Computed values

Q: What does MACE-MPA-0 (machine-learned potential) give for the (111) surface plane of awaruite (Ni₃Fe) (6.1 Å thin film)?
A: The specific surface energy is 2.1 J m-2.

Task: estimate the PET-MAD-S 1.6 (machine-learned potential) result for the (112̄0) surface plane of GaAlAsSb (R3m) (4.2 Å thin film).
Answer: specific surface energy 0.5 J m-2

Task: estimate the PBEsol+D3(BJ) result for the (101̄0) surface plane of cinnabar-type mercury telluride (5.5 Å thin film) (remark: doubtful: it includes the strain energy of another functional's geometry).
Answer: specific surface energy 0.7 J m-2

Task: estimate the PET-MAD-S 1.6 (machine-learned potential) result for the (001) surface of rock-salt BaS (Fm-3m) (19.3 Å film).
Answer: specific surface energy 0.4 J m-2

Q: What does MACE-MPA-0 (machine-learned potential) give for the (112̄0) surface plane of Al₂AsSb (R3m) (10.6 Å thin film)?
A: The specific surface energy is 0.5 J m-2.

Task: estimate the CHGNet 0.3.0 (machine-learned potential) result for the (110) surface of Mg3ZnO4 (P4/mmm) (8.5 Å film).
Answer: specific surface energy 0.7 J m-2

Task: estimate the DFT-LDA result for the (010) surface plane of Ge₂STe (Cm) (4.0 Å thin film) (remark: doubtful: it includes the strain energy of another functional's geometry).
Answer: specific surface energy 0.4 J m-2

Task: estimate the DFT (PBEsol) result for the (112̄0) surface plane of Pb₂SSe (R3̄m) (8.5 Å thin film).
Answer: specific surface energy 0.4 J m-2

Task: estimate the DFT-LDA result for the (010) surface plane of baddeleyite-type hafnium oxide (5.2 Å thin film) (remark: doubtful: it includes the strain energy of another functional's geometry).
Answer: specific surface energy 3.0 J m-2

Q: What does SevenNet-l3i5 (machine-learned potential) give for the (010) surface plane of Ba₂LaTaO₆ (C2/m) (6.1 Å thin film)?
A: The specific surface energy is 0.8 J m-2.

Task: estimate the PET-OMAD-S (machine-learned potential) result for the (010) surface plane of InAlGa₂S₆ (Cm) (3.7 Å thin film).
Answer: specific surface energy 0.4 J m-2

Q: What does PET-OMat-S (machine-learned potential) give for the (112̄0) surface plane of MgAg (R3̄m) (7.5 Å thin film)?
A: The specific surface energy is 0.8 J m-2.

Task: estimate the DFT (PBEsol) result for the (110) surface of VFeSb (F-43m) (10.1 Å film) (remark: doubtful).
Answer: specific surface energy 2.2 J m-2

Task: estimate the DFT (r2SCAN) result for the (11-20) surface of MgZn3O4 (P3m1) (8.1 Å film) (remark: doubtful: it includes the strain energy of another functional's geometry).
Answer: specific surface energy 1.3 J m-2

Q: What does DFT (PBEsol) give for the (100) surface plane of Fe₂Ni (C2/m) (12.3 Å thin film)?
A: The specific surface energy is 2.5 J m-2.

Task: estimate the CHGNet 0.3.0 (machine-learned potential) result for the (010) surface plane of Li₂CoTiO₄ (C2/m) (5.9 Å thin film).
Answer: specific surface energy 0.7 J m-2